DFT results

| formula | symmetry | case | theory | remark | result |
|---|---|---|---|---|---|
| LaNiSn2 | Cmcm | r2SCAN structure, axes a < c < b | PBEsol + Boltzmann transport with a constant relaxation time | the same calculation in r2SCAN missed its lab check on Hall coefficients for a constant mean free path | 295 K ordinary Hall coeff. (low field, B along a, − for electrons, + for holes) 8.20 ×10⁻¹⁰ m³/C; ordinary Hall coefficient R_0 at 295 K in a weak field parallel to b (negative for electron-like carriers) 0.441 ×10⁻¹⁰ m³/C; low-field ordinary R_H (295 K, H ∥ c) 2.25 ×10⁻¹⁰ m³/C; direction-averaged initial slope dρ_H/dB of the ordinary Hall resistivity at 295 K (negative if electron-like) 3.63 ×10⁻¹⁰ m³/C |
| F-terminated m-ZrO2(-111) (18.0 F nm⁻²) | - | reaction Zr* + 4 F* + H2(g) → Zr vacancy + ZrHF3(g) + HF(g) at a top Zr atom (originally bonded to already come out onto the surface, 6.4 Å from its site, and has 6 F), restructured surface, 1.33 nm² supercell | ωB97M-V//r2SCAN+rVV10 | r2SCAN+rVV10 missed its lab check on which materials etch; the surface has many rebuilt forms, and lower ones may exist; the surface is metastable, as it has a lower form | ΔE_overall per atom removed 4.65 eV |
| Ru(acac)2(CO)2 adsorbed on Ru(0001) | - | acac: acetylacetonate | rev-vdW-DF2 | - | zero-point energy change on adsorption (ΔZPE) -0.13 eV; Bader charge on the adsorbate (net) -0.93 e; ΔΦ (after minus before adsorption) at one adsorbate per 1.59 nm² -1.24 eV; maximum harmonic vibrational wavenumber of the adsorbate 3111 cm-1 |
| amorphous HfO2 surface bearing 6.7 OH groups per nm² | - | reaction O-H* + Hf(OtBu)4 → O-Hf(OtBu)3* + tBuOH (Hf(OtBu)4 = tetrakis(tert-butoxo)hafnium) at a full inhibitor layer of bis(dimethylamino)dimethylsilane (bound by SiMe2(NMe2)2 + H* → SiC4H12N* + C2H7N; 1.7 per nm²), 1.19 nm² of surface per supercell | optB88-vdW//r2SCAN+rVV10 | not checked against measurements; a surface atom is drawn up, over an unknown barrier; one patch of a glass that a learned potential made | ΔE_r for forming the adsorbed products from the non-interacting reactants -0.29 eV; overall reaction energy, separated reactants to separated products 0.27 eV |
| the gas-phase ion-pair formation e⁻ + SiH2F(NsBu2) → SiH2(NsBu2)⁺ + F⁻ + e⁻ | - | - | PBE0-D3(BJ)//ωB97X-D3(BJ) | not checked against measurements | minimum energy thermochemically required for the reaction at 0 K 9.17 eV |
| aqueous-phase rupture of the Si–O linkage by H3PO4 in SiF3-OAs(OH)2 (a cluster mimicking oxide doped with arsenic) | - | 1 M etchant, 3 more waters treated explicitly, associative channel | LC-ωPBE-D3(BJ)/SMD//B3LYP-D4 | this method missed its lab check | G(reactant complex) − G(separated reactants) at 25 °C 13.3 kJ mol⁻¹; activation free energy from the separated reactants to the first transition state (Si–O bond formation) at 25 °C 26.4 kJ mol⁻¹; relative Gibbs energy of intermediate 1 (adduct, 25 °C, separated reactants = 0) 10.7 kJ mol⁻¹; Gibbs energy at 25 °C of the second transition state, where the silicon–oxygen bond forms, referenced to infinitely separated reactants 37.7 kJ mol⁻¹; G(INT2, adduct) − G(separated reactants) at 25 °C 22.6 kJ mol⁻¹; Gibbs free energy change for forming the third intermediate (adduct) from the isolated reactants at 25 °C 16.0 kJ mol⁻¹ |
| amorphous InGaZnO4 | - | Ga atom (bonded to 4 O; 3.98 Å from the defect) at interstitial H (charge -1; as H on metal; nearest metals Zn at 1.7 Å, Ga at 1.7 Å, Ga at 3.1 Å, In at 3.4 Å and In at 3.4 Å) | DFT (r2SCAN) | not checked against measurements; a learned potential made the glass; usually not the lowest form at this charge; includes a lasting rearrangement of the glass; without the cell's charged background, about 0.2 eV higher per unit of positive charge; with the core hole its sign may differ | initial-state Ga 1s core-level binding energy shift relative to the Ga average in the defect-free film 0.07 eV; defect-induced initial-state shift in the Ga 1s binding energy of the same atom -0.02 eV |
| gaseous MoOBr3⁺ | - | cation of: tribromooxomolybdenum | ωB97M-V//ωB97X-D3(BJ) | - | spin multiplicity of the ground state 1 |
| beta-Ga2O3 | C2/m | C on O's site next to interstitial H, charge +3, at a 3-fold site of O, C1 but nearly Cs symmetry, local vibrational mode: the 3rd highest of 5, a bend or wag of H across its bond to C | PBEsol at r2SCAN's lattice | - | harmonic frequency ω 1283 cm-1 |
| amorphous In-Ga-Zn oxide (In:Ga:Zn = 1:1:2) | - | Zn atom (bonded to 4 O at 1.95 to 1.99 Å), defect-free, quenched sample 2 | HSE06 on r2SCAN geometries | such values missed their lab check; a learned potential made the glass | zinc-67 quadrupolar coupling C_Q -14.0 MHz |
| cleavage of the Si–O bond by HCl in water for the Si(OH)F2-OSiH3 cluster model of SiO2 | - | associative alternative to the most favorable pathway found, 1 M etchant as a preformed complex, 3 added explicit waters | r2SCAN-D4/SMD//B3LYP-D4 | this method missed its lab check | overall free-energy barrier ΔG‡ (25 °C, largest climb from the reactants or any earlier minimum) 90.9 kJ mol⁻¹ |
| the aqueous cleavage of the Si-Ge bond of Si(GeH3)(OH)2-GeH3 (a cluster model of SiGe) by HO2⁻ (keeping its O-O bond) | - | 3 further explicit waters, etchant at 1 mol/L, associative path | LC-ωPBE-D3(BJ)/SMD//B3LYP-D4 | this method missed its lab check | ΔG of the product complex vs. separated reactants (25 °C) -78.5 kJ mol⁻¹ |
| zinc blende ZnS | F-43m | H_i-v_S complex, energetically preferred configuration in each charge state | hybrid DFT (HSE06) | the pair may not be bound; not checked against measurements | E(3+/+) - E_VBM 0.39 eV; pressure coefficient of the (+3/+1) transition level relative to the valence band maximum -110 meV/GPa; d(E_C − E_T)/dp, +3/+1 level 173 meV/GPa |
| amorphous In2O3 | - | O atom (bonded to 4 In at 2.19 to 2.40 Å), pristine, quenched model 2 | HSE06 on r2SCAN geometries | such values missed their lab check; a learned potential made the glass | ¹⁷O QCC (C_Q) 2.65 MHz |
| a-Si3N4 with 4.3 NH2/nm² and 4.3 NH/nm² | - | reaction WF6 → WF5* + F* at a full inhibitor layer of acetic acid (bound by AcOH + NH2* → C2H3O2* + NH3; 4.3 per nm²), 1.16 nm² surface unit cell, gas-phase pressure of 10 Pa | transition-state theory on r2SCAN+rVV10 | not checked against measurements; its edge-sharing tetrahedra may be unusually reactive; one patch of a glass that a learned potential made; the product can fall back, so it assumes a further step that takes 1 s; the slab has a lower form; with estimated vibrations | log10 of the net rate per site in s⁻¹ at 250 °C, for this reaction in the absence of competing ones -3.8; log10 of the net rate per site in s⁻¹ at 400 °C, for this reaction in the absence of competing ones -5.7; log10 of the net rate per site in s⁻¹ at 550 °C, for this reaction in the absence of competing ones -6.8 |
| bare W(110) | - | reaction AlMe2(OiPr) → AlMe(OiPr)* + Me* (AlMe2(OiPr) = isopropoxodimethylaluminium) at a full inhibitor layer of acetylacetone (enol) (bound by Hacac → C5H7O2* + ½ H2; 2.7 per nm²), 1.48 nm² cell | optB88-vdW//r2SCAN+rVV10 | not checked against measurements; from a constrained structure, not a true saddle | TS energy relative to separated reactants 0.52 eV; activation energy from the adsorbed state 1.22 eV; E_TS(inhibited) − E_TS(uninhibited), each at its best site 3.06 eV |